First-principles data

Crystal, Symmetry, Case, Theory, Remark, Result
gas-phase adduct of InFI2 with HI preceding protonolysis to InI3 and HF, -, spin-zero state, ωB97X-D3(BJ), -, entropy at 298 K and 1 bar relative to the separated reactants -125.6 J/(mol K); total Hirshfeld charge on the first reactant's atoms -0.27 e
gallium arsenide, -, "Cu-on-Ga substitution, N↑ − N↓ equivalent to 1 μB at q = -1 and 0 μB at q = -2", HISS + one-dimensional multiphonon theory with HSE06 coupling, "from an extrapolated curve; other routes probably dominate; such values missed their lab check badly, and real capture can be far faster", direct multiphonon capture cross-section at 300 K (hole capture at charge -2) 1.7e-19 cm²
cubic BN (F-43m) with Si at 3.12% of the N positions and a dopant density of 2.7 × 10²¹ /cm³, -, "neutral impurities periodically arranged on sites of 3m symmetry, undoped crystal's r2SCAN cell dimensions, no spin-orbit interaction", DFT (r2SCAN), "not checked against measurements; another form is close in energy, and other methods may prefer it", theoretical mean energy of the second-lowest majority-spin impurity band in the gap (above the valence band edge) 1.80 eV; theoretical bottom of the second-lowest majority-spin impurity band in the gap (above the valence band edge) 1.63 eV; theoretical top of the second-lowest majority-spin impurity band in the gap (above the valence band edge) 2.04 eV; filling of the second-lowest majority-spin impurity band in the gap 100 %; share on Si of the second-lowest majority-spin impurity band in the gap 26 %; share on Si's neighbors of the second-lowest majority-spin impurity band in the gap 31 %
bare AlN(10-10), -, "band of the antisymmetric Al-N stretch of N bonded to three Al and Hf (the 3rd highest in wavenumber of 3 such; one mode per cell) at the reacting site after the step Hf(NMe2)4 → Hf(NMe2)3* + NMe2*, 0.9 nm² cell", HSE06-D3(BJ), the product may have lower forms, harmonic wavenumber 684 cm-1
"amorphous Si2N2O with 1.7 NH2, 3.4 OH and 3.4 NH per nm²", -, "recoil ejection of H from the surface, kick along the outward normal to the H atom, which has 1 H-O bond to the surface and lies 1.06 Å below the highest atom, 1.18 nm² cell at 0 K", RPBE on r2SCAN geometries, not checked against measurements; a learned potential made the glass, frozen-atom removal energy (to take neutral H far away with every atom frozen) 4.97 eV
bare TiN(100) surface, -, "etch step CF4(g) → CF3 (on 2 Ti) + F (on 1 Ti) (CF4 breaking its C-F bond), cell area 1.16 nm²", transition-state theory on rev-vdW-DF2//r2SCAN+rVV10, not checked against measurements, "log10 of the rate of crossing the barrier in s⁻¹ (from the gas at 1 Torr, per free site, 25 °C) -7.5; log10 of the rate of crossing the barrier in s⁻¹ (from the gas at 1 Torr, per free site, 250 °C) -2.9; log10 of the rate of crossing the barrier in s⁻¹ (from the gas at 1 Torr, per free site, 600 °C) -0.2; log10 of the rate constant of crossing the barrier in s⁻¹ (from the adsorbed state, 25 °C) 0.1; log10 of the rate constant of crossing the barrier in s⁻¹ (from the adsorbed state, 250 °C) 5.7"
amorphous Ga-Zn oxide (Ga:Zn = 2:1), -, "O atom (neighbours Ga at 1.85 Å (which has 4 O), Ga at 1.87 Å (5 O), Zn at 1.98 Å (4 O); 3.85 Å from the defect) at interstitial H (charge -1; as H on metal; nearest metals Ga at 1.6 Å, Ga at 2.0 Å, Ga at 2.5 Å, Ga at 3.1 Å and Zn at 3.4 Å)", LAK on r2SCAN geometries, such values missed their lab check; a learned potential made the glass; usually not the lowest form at this charge, quadrupole coupling C_Q of ¹⁷O 2.53 MHz; field-gradient asymmetry η 0.81
rutile MgF2, P42/mnm, Cd on Mg's site, G0W0 from r2SCAN + r2SCAN relaxation energies, may be too deep; the host's gap may be too narrow; not converged with the cell's size; not checked against measurements, transition level above valence band (0/-2) 10.88 eV
iridium, Fm-3m, "random distribution of I on the Ir sublattice, 2.9 defects per 100 lattice sites", r2SCAN on PBEsol geometries, -, density of states at the Fermi level 0.87 states/(eV atom)
the transition state of the gas-phase ligand exchange Mo(CH2CHCH2)Cp(CO)2 + SiH2Cl2 → MoHCp(CO)2 + SiHCl2CH2CHCH2, -, singlet path, ωB97X-D3(BJ), -, Si-C distance (forming bond) 2.19 Å; Si-C Mayer bond order (forming bond) 0.61
(0001)-oriented α-Al2O3 with a hydroxylated surface (15.3 bridging OH sites/nm²), -, "band of the Al-O stretch of OH bonded to two Al and Ru (one mode per cell) at the reacting site after the step O-H* + RuCp2 → O-Ru(C5H5)* + CpH, simulation cell of 1.4 nm²", DFT (PBEsol), "such values missed their lab check in r2SCAN+rVV10; the product may have lower forms; less sure, as it couples to atoms that were held", harmonic wavenumber 645 cm-1
non-crystalline In-Zn oxide of metal composition In:Zn = 1:5, -, "Zn atom (bonded to 4 O; 2.64 Å from the defect) at interstitial H (charge -1; as a hydroxyl; nearest metals Zn at 2.4 Å, Zn at 2.4 Å, Zn at 2.5 Å, Zn at 2.6 Å and Zn at 2.6 Å)", LAK on r2SCAN geometries, "such values missed their lab check; a learned potential made the glass; it may ionize in a larger cell; metals trap two of the electrons, and in HSE06 such forms are almost never as stable as charge +1; includes a lasting rearrangement of the glass; the sign means little, as η is near 1", quadrupole coupling C_Q of ⁶⁷Zn 21.6 MHz
the reaction HCOOH* → CHOH* + O* on Rh(211) precovered with 1.7 acac per nm², -, "1.78 nm² cell, acac: acetylacetonate", harmonic transition-state theory on r2SCAN+rVV10//rev-vdW-DF2, the same calculation in rev-vdW-DF2 missed its lab check on clean surfaces' barriers; the slab's lower magnetic state isn't used, "log10 of the forward rate constant in s⁻¹ (200 °C) 1.3; log10 of the forward rate constant in s⁻¹ (300 °C) 3.1; log10 of the forward rate constant in s⁻¹ (400 °C) 4.3; log10 of the backward rate constant in s⁻¹ (300 °C, per site at unit coverages) 1.2"
monoclinic gallium oxide, -, "Hg-on-Ga substitution, charge -1, on the Ga site with 6 O at 1.94 to 2.07 Å, atom: O with 2 Ga at 1.80 Å and 1 Hg at 2.19 Å, 2.2 Å from the defect", r2SCAN ΔSCF, such values missed their lab check, core-level O 1s binding-energy shift (relative to the same site in the perfect crystal) -1.00 eV; core-level O 1s binding-energy shift (relative to the mean over O's sites in the perfect crystal) -0.88 eV; initial-state part of the O 1s shift (relative to the same site in the perfect crystal) -0.81 eV; final-state (screening) part of the O 1s shift (relative to the same site in the perfect crystal) -0.19 eV
non-crystalline In-Zn oxide of metal composition In:Zn = 1:3, -, "O atom (bonded to 1 In and 3 Zn; 3.40 Å from the defect) at an O vacancy holding one H (charge -1; as H on metal; the missing O was bonded to 1 In and 3 Zn; nearest metals Zn at 1.9 Å, Zn at 2.1 Å, Zn at 2.1 Å, In at 2.2 Å and Zn at 3.1 Å)", LAK on r2SCAN geometries, "such values missed their lab check; a learned potential made the glass; it may ionize in a larger cell; metals trap two of the electrons, and in HSE06 such forms are almost never as stable as charge +1; the sign means little, as η is near 1", quadrupole coupling C_Q of ¹⁷O 1.85 MHz
zinc-blende SiGe, -, "P-vacancy pair (P_Ge–v_Si), an ordered alloy, charge -1, C3v symmetry, local vibrational mode: the only one, 2-fold degenerate", HSE06 at r2SCAN's lattice, the ground state's spin is unsure; another spin is lower in r2SCAN, "harmonic wavenumber (64-site cell, one k-point) 445 cm-1"